Computed values

crystal, symmetry, system, theory, hole mass (harmonic mean over directions) [m_e], energy relative to the unstrained cell [meV/atom], "mean in-plane stress, positive in tension [GPa]"
Bi2WO6 (bismuth tungsten oxide), Aea2, (100) in-plane biaxial strain of +1%, r2SCAN meta-GGA, 4.198, 1.104, 1.269